DFT results

HSE06 predicts that P at the O position in alpha-Al2O3 (charge 0, spin 1/2, about C2 symmetry, nucleus: Al with 5 O at 1.79 to 2.14 Å and 1 P at 2.24 Å, 2.24 Å from the atom with the most spin, mean of 2 alike) (remark: the isotropic part lacks core polarization) has a ²⁷Al Fermi contact coupling A_iso of 58.4 MHz and a ²⁷Al anisotropic hyperfine constant b (A∥ = a + 2b) of 6.41 MHz. HSE06 gives C on Al's site in wurtzite AlN (P63mc) (charge -2, spin 1/2, about Cs symmetry, nucleus: Al with 4 N at 1.86 to 1.90 Å, 2.95 Å from the atom with the most spin, mean of 2 alike) (remark: this charge is never the stable one; the isotropic part lacks core polarization) a ²⁷Al Fermi contact coupling A_iso of 18.0 MHz and a ²⁷Al anisotropic hyperfine constant b (A∥ = a + 2b) of 2.07 MHz.